r2SCAN meta-GGA run on rhombohedral Cr3Na4NiSe8 (R-3m, rhombohedral) finished: quadrupole coupling size (Cr) = 3.48 MHz, highest NQR line (Cr) = 1.81 MHz
r2SCAN meta-GGA run on triclinic CsF6HRh (P-1, triclinic) finished: field gradient Vzz (Cs) = -5.85 ×10²¹ V/m², field gradient's asymmetry (Cs) = 0.32, quadrupole coupling size (Cs) = 0.485 MHz, highest NQR line (Cs) = 0.103 MHz, field gradient Vzz (Rh) = -11.3 ×10²¹ V/m², field gradient's asymmetry (Rh) = 0.17